First-principles data

According to GGA-PBE, AgCu11Al4 in P-4m2 (+1.5% biaxial strain in the (001) plane) has a strain normal to the (001) plane of -2.418 %.
At the GGA-PBE level, Ruddlesden–Popper Sr2FeO3F (-0.5% biaxial strain in the (001) plane) shows a strain normal to the (001) plane of 0.382 %.
At the r2SCAN meta-GGA level, tetragonal Hf4N3 in I4/mmm (+1% biaxial strain in the (001) plane) shows a strain normal to the (001) plane of -0.680 %.
According to r2SCAN meta-GGA, CuInGeSe4 in I-4 (+2% biaxial strain in the (001) plane) has a strain normal to the (001) plane of -2.413 %.
According to GGA-PBEsol, tetragonal CoNiSi4 in P4/mmm (+3% biaxial strain in the (001) plane) has a strain normal to the (001) plane of -3.004 %.
According to GGA-PBE, tetragonal GeHf5N8 in I-4 (-2% biaxial strain in the (001) plane) has a strain normal to the (001) plane of 15.97 %.
At the GGA-PBEsol level, tetragonal BaSrW2O8 in I-4 (+2.25% biaxial strain in the (001) plane) shows a strain normal to the (001) plane of -2.110 %.
At the r2SCAN meta-GGA level, tetragonal Re3Ir in I4/mmm (-2% biaxial strain in the (001) plane) shows a strain normal to the (001) plane of 1.685 %.
At the GGA-PBEsol level, tetragonal Sr2HfMnO6 in P4/mmm (+2.4% biaxial strain in the (001) plane) (remark: not the ground state) shows a strain normal to the (001) plane of -1.022 %.
According to DFT-LDA, tetragonal Ga5P2As3 in I-4m2 (-1.6% biaxial strain in the (001) plane) has a strain normal to the (001) plane of 1.456 %.
According to GGA-PBE, tetragonal LiGdOS in P4/nmm (-1% biaxial strain in the (001) plane) has a strain normal to the (001) plane of 0.709 %.
At the GGA-PBE level, tetragonal Pb4SnSe5 in I4/mmm (-2% biaxial strain in the (001) plane) shows a strain normal to the (001) plane of 0.398 %.